DFT results

bond-breaking step that turns adsorbed AlH2 into adsorbed AlH plus hydrogen adatom on Al/Sc-terminated Al3Sc(111)
functional: RPBE//rev-vdW-DF2
reaction barrier measured from the adsorbed reactant: 0.42 eV

Cu (No. 225), Ru_Cu–S_Cu defect pair, 108-atom host supercell
functional: PBEsol on rescaled r2SCAN geometries
remark: the same calculation in r2SCAN missed its lab check on indium's pairs in Cu and Ag
maximum binding energy among the configurations examined (attraction positive): 0.217 eV

aqueous cleavage of the Si-Ge bond of Si(OSiH3)(GeH3)2-GeH3 (a cluster model of SiGe under its native oxide) by F⁻, 3 additional explicit water molecules, 1 M etchant, associative pathway, not the lowest path found
functional: ωB97M-V/C-PCM//B3LYP-D4
remark: this method missed its lab check; rough, as a constrained structure stands in for a saddle; ωB97M-V's barriers for Ge and SiGe are far above those from measured etch rates
Gibbs energy of activation at 25 °C taken as the largest increase from the reactants or any preceding minimum: 59.0 kJ/mol

CH3OH(ads) → CH3O(ads) + H(ads) on the Mo(111) surface
functional: r2SCAN+rVV10//rev-vdW-DF2
remark: not checked against measurements
reaction energy at infinite separation of the adsorbed species: -1.26 eV

MnBr2⁻ + Br dissociation channel of isolated MnBr3⁻
functional: ωB97M-V//ωB97X-D3(BJ)
remark: not checked against measurements
0 K dissociation energy: 4.13 eV

free-standing (112) slab of tetragonal (P42/nmc) HfO2 with 16 cation layers, indices based on a 3.6 × 3.6 × 5.2 Å unit cell, bare surfaces, symmetry preserved
functional: r2SCAN+rVV10
remark: not checked against measurements; keeps its phase only while its symmetry is held
interlayer spacing between cation layers 7 and 8 (numbered from the surface, averaged over both faces): 1.802 Å
interlayer spacing between cation layers 8 and 9 (numbered from the surface, averaged over both faces): 1.802 Å

monoclinic (P21/c) ZrO2 with Cd on 9.38% of the cation sites and compensating vacancies on 4.69% of the O sites, stress-free, one quasi-random Zr29Cd3O61 cell
functional: r2SCAN+rVV10
monoclinic angle: 98.3 degrees
cell volume per cation: 35.29 Å³

amorphous In-Ga-Zn oxide (In:Ga:Zn = 3:1:2), O atom (bonded to 1 In, 2 Ga and 1 Zn; 3.15 Å from the defect) at an O vacancy (charge 0; the missing O was bonded to 2 In and 1 Ga; nearest metals In at 1.7 Å, In at 2.3 Å, Ga at 2.4 Å, Ga at 3.1 Å and Zn at 3.5 Å)
functional: DFT-r2SCAN
remark: not checked against measurements; a learned potential made the glass; it may ionize in a larger cell; with the core hole its sign may differ
initial-state O 1s core-level binding energy shift relative to the O average in the defect-free film: 0.02 eV
initial-state O 1s core-level binding energy shift relative to the same atom in the defect-free structure: 0.28 eV

α-cristobalite SiO2(101) surface with 2.4 OSi(CH3)3 and 2.4 OH groups per nm², C atom (in C4F6; bonded to 2 C and F) of reacted hexafluorobutadiene (turned into C5H3F6 (with CH3 from the slab, on Si)), surface concentration Γ = 0.61 nm⁻²
functional: r2SCAN ΔSCF on r2SCAN+rVV10 geometries
remark: not checked against measurements; one of several forms of this termination; other products may be lower
core-level C 1s binding-energy shift (relative to C bonded to 2 C and F in gaseous C4F6): -1.81 eV
initial-state part of the C 1s shift (relative to C bonded to 2 C and F in gaseous C4F6): -0.86 eV
final-state (screening) part of the C 1s shift (relative to C bonded to 2 C and F in gaseous C4F6): -0.95 eV

non-crystalline In–Ga–Zn oxide with [In]:[Ga]:[Zn] = 1:3:6, Zn atom (bonded to 3 O; to 4 O without the defect; 2.38 Å from the defect) at an O vacancy (charge +2; the missing O was bonded to 2 Ga and 2 Zn; nearest metals Zn at 2.4 Å, Ga at 2.4 Å, Zn at 2.5 Å, Ga at 3.0 Å and Zn at 3.1 Å)
functional: LAK on r2SCAN geometries
remark: such values missed their lab check; a learned potential made the glass
C_Q (e²qQ/h) of ⁶⁷Zn: 62.2 MHz

wurtzite GaN (No. 186), pair made of Li on the Ga site and H in an interstitial position, charge -1, C3v symmetry, local vibrational mode: the 2nd highest of 6, a bend or wag of H across its bond to N, 2-fold degenerate
functional: DFT-r2SCAN
proportion of the vibrational mode's kinetic energy localised on the hydrogen of the defect: 0.63
mode kinetic energy fraction on N at 1.01 Å from the defect's H: 0.19
proportion of the vibrational mode's kinetic energy localised on the lithium of the defect: 0.05

clean Si(100)-p(2×2) surface with asymmetric dimers, surface Si atom (bonded to 3 Si, and to S of the adsorbate; 0.3 Å below the adsorbate-free surface's top heavy atom) beside reacted SOCl2 (split into OS (on Si) and 2 × Cl (on Si)), surface concentration Γ = 0.85 nm⁻²
functional: PBEsol ΔSCF on r2SCAN+rVV10 geometries
remark: its lab check passed, but had no case like this; other products may be lower
EB(Si 2p3/2) (adsorbate-free surface E_vac = 0, calibrated to one experimental line): 104.70 eV
XPS chemical shift of Si 2p3/2 from the substrate component: 0.36 eV

the aqueous equilibrium [Pd(NH3)2(H2O)2]²⁺ ⇌ [Pd(NH3)2(OH)(H2O)]⁺ + H⁺
functional: ωB97M-V/SMD//B3LYP-D4 with 12 explicit outer waters
remark: this method missed its lab check; the method's mean absolute error on like measurements is 1.6 log units
ionisation constant pKa at 25 °C: 3.3
standard free energy of reaction (ΔG°_r, 25 °C): 18.6 kJ/mol

YAl3N4 (No. 8), Si in an interstitial position, atomically ordered alloy
functional: DFT-HSE06
remark: this charge state isn't settled
nearest-neighbour Si–N distance, charge state -1: 1.76 Å
nearest-neighbour Si–N distance, charge state -2: 1.72 Å

aqueous conversion of [Cu(C7H5O2)(H2O)2] (T-shaped, singlet, ligand bound by 1 carboxyl O) to [Cu(C7H5O2)(H2O)] (linear, singlet, ligand bound by 1 carboxyl O), balanced by liquid water; ligand, in any protonation state: benzoate
functional: ωB97M-V/SMD//B3LYP-D4 with no outer waters
remark: not checked against measurements
standard Gibbs energy difference (products − reactants) at 25 °C: -4.8 kJ/mol

Ga2O3 in the amorphous phase, pristine structure from quench run 2
functional: LAK ΔSCF on r2SCAN geometries
remark: such values missed their lab check; a learned potential made the glass
change in the site-averaged binding-energy spacing ΔEB(O 1s − Ga 2p) on going from crystalline β-Ga2O3 to the sample: -0.10 eV

clean NiSi(010) slab (Miller indices referred to the Pnma cell with b shortest), C atom (bonded to H and 2 C, and to Si of the surface) of intact adsorbed Pt(MeCp)Me3, surface concentration Γ = 0.89 nm⁻²
functional: r2SCAN on r2SCAN+rVV10 geometries
remark: the thin slab distorts; the surface is metastable, as it has a lower form; partly dissociated, with a bond stretched by over 18%; at best metastable, as a reacted form is lower
atoms-in-molecules (AIM) charge on C in the ground state: -0.62 e
QTAIM charge of C in the presence of the core hole, including the hole's charge: -1.41 e
gain in QTAIM electron population of the adsorbate due to the core hole (exaggerates the charge transfer): 0.60

gas-phase reaction SiMe2Cl2 + NH3 → SiMe2Cl(NH2) + HCl
functional: CCSD(T)//PBE0-D3(BJ)
298 K reaction enthalpy: 34.7 kJ/mol

non-crystalline In–Ga–Zn oxide with [In]:[Ga]:[Zn] = 1:3:2, Ga atom (bonded to 4 O; 3.14 Å from the defect) at an O vacancy holding two H (charge 0; as two H on metals; the missing O was bonded to 1 In, 1 Ga and 2 Zn; nearest metals Zn at 1.7 Å, Ga at 1.9 Å, Zn at 2.3 Å, In at 2.4 Å and Zn at 3.5 Å)
functional: DFT-r2SCAN
remark: such values missed their lab check; a learned potential made the glass
C_Q (e²qQ/h) of ⁷¹Ga: 17.2 MHz
asymmetry parameter of the nuclear quadrupole interaction: 0.42

*Al(C2H5)3 → *Al(C2H5)2 + *C2H5 on the Al-terminated (100) facet of RuAl
functional: rev-vdW-DF2
remark: this method missed its lab check
reaction barrier measured from the adsorbed reactant: 0.79 eV
ETS relative to the gas-phase reactant: -0.90 eV

CsCl-type CaPd (No. 221), structure optimized with r2SCAN
functional: LAK
product of bulk resistivity and electron mean free path, ρ₀λ, for constant mean free path: 16.4 ×10⁻¹⁶ Ω m²

F-substituted C54-TiSi2(111) (Si-terminated, one Si → F, site depth 3.1 Å), lattice parameters a < b < c
functional: rev-vdW-DF2
remark: the clean surface is partly reconstructed
F height above the topmost atoms of the clean surface: -3.82 Å
off-site relaxation distance of fluorine: 0.72 Å
shortest d(F–Ti): 2.06 Å
q_Bader(F): -0.80 e
Δr_max (host atoms): 0.52 Å

gaseous BMe2(StBu)⁻, doublet, anion of: (tert-butanethiolato)dimethylborane
functional: ωB97X-D3(BJ)
remark: the ion is at best metastable
zero-point energy: 5.412 eV

In2O3 in the amorphous phase, O atom (bonded to 4 In at 2.12 to 2.19 Å), pristine structure from quench run 3
functional: r2SCAN with semicore states
remark: such values missed their lab check; a learned potential made the glass
nuclear quadrupole coupling constant C_Q of ¹⁷O: 1.60 MHz

process TaH2F3(g) + e⁻ → TaHF3(g) + H⁺(g) + 2e⁻
functional: CCSD(T)//ωB97X-D3(BJ)
remark: not checked against measurements
thermodynamic threshold (T = 0 K): 16.43 eV

gas-phase dissociative ionization e⁻ + GaH2(OMe) → GaH(OMe) + H⁺ + 2 e⁻
functional: r2SCAN-D4//ωB97X-D3(BJ)
remark: not checked against measurements
thermodynamic threshold (T = 0 K): 16.84 eV

a-In-Zn-O (cation ratio In:Zn = 1:2), O atom (bonded to 1 In and 3 Zn; 2.55 Å from the defect) at an O vacancy holding two H (charge +2; as one H on metal and a hydroxyl; the missing O was bonded to 2 In and 2 Zn; nearest metals Zn at 1.9 Å, In at 2.0 Å, In at 2.3 Å, Zn at 3.0 Å and Zn at 3.5 Å)
functional: HSE06 on r2SCAN geometries
remark: such values missed their lab check; a learned potential made the glass; the sign means little, as η is near 1
nuclear quadrupole coupling constant C_Q of ¹⁷O: -2.30 MHz

reaction Ru(tmm)* + O* → Ru* + CH2C(CH2)CH2O* on Ru(10-15), tmm: trimethylenemethane
functional: harmonic transition-state theory on RPBE//rev-vdW-DF2
remark: only an estimate, as no saddle converged
log₁₀(k1/s⁻¹), forward step, per site with θ = 1 for each adsorbed reactant, T = 200 °C: -13.5
log₁₀(k1/s⁻¹), forward step, per site with θ = 1 for each adsorbed reactant, T = 300 °C: -8.9
log₁₀(k1/s⁻¹), forward step, per site with θ = 1 for each adsorbed reactant, T = 400 °C: -5.7
log10(k_rev/s⁻¹) at 300 °C, per site at unit coverages: 2.0

I substituting for one Si atom at a depth of 2.5 Å in Si-terminated tetragonal MoSi2(112)
functional: RPBE on rescaled rev-vdW-DF2 geometries
remark: the same calculation in rev-vdW-DF2 missed its lab check on pure metals; metastable, as a structure with a displaced host atom lies lower
substitution energy of I for Si (I referenced to gas-phase HI minus ½ H2, Si to solid Si): 4.44 eV
impurity segregation energy, E(this site) − E(same site type 4.4 Å deep): 0.06 eV

GaAs (No. 216), Ga-site Cu at the 30° As-core Shockley partial, Burgers vector 1/6⟨112⟩, line along ⟨110⟩, glide plane (111), core structure: glide set, with its core atoms paired along the line, one defect per 16.0 Å of line
functional: DFT-r2SCAN
remark: this method missed its lab check in Si; includes the potential of a charged line, which depends on the cell
defect–dislocation interaction energy, attraction counted as positive, Fermi energy 0.1 eV above the valence band edge: 0.84 eV
defect–dislocation interaction energy, attraction counted as positive, Fermi energy 0.65 eV above the valence band edge: 0.63 eV

reaction Ni(acac)2* → Ni(CH3C(O)CC(CH3)O)(acac)* + H* on Al/Ni-terminated NiAl(110) precovered with 1.8 acac per nm², 1.64 nm² cell, acac: acetylacetonate
functional: harmonic transition-state theory on rev-vdW-DF2
remark: this method missed its lab check on clean surfaces' barriers; may be too fast, as any rise to the separated fragments isn't counted
log10(k1/s⁻¹), forward step, T = 200 °C: 4.3
log10(k1/s⁻¹), forward step, T = 300 °C: 5.8
log10(k1/s⁻¹), forward step, T = 400 °C: 7.0
log10 of the reactive sticking probability at 300 °C, assuming no blocking by the layer: -0.1

adsorbate-free W(110), F atom (in C4F3; bonded to C; one of 3 alike) of reacted hexafluorobutadiene (split into 3 × F (on W) and C4F3 (on W)), surface concentration Γ = 0.88 nm⁻²
functional: r2SCAN on r2SCAN+rVV10 geometries
remark: other products may be lower
atoms-in-molecules (AIM) charge on F in the ground state: -0.67 e
QTAIM charge of F in the presence of the core hole, including the hole's charge: 0.01 e
gain in QTAIM electron population of the adsorbate due to the core hole (exaggerates the charge transfer): 0.71
highest minus lowest initial-state F 1s core-level shift (CLS) among like atoms: 0.37 eV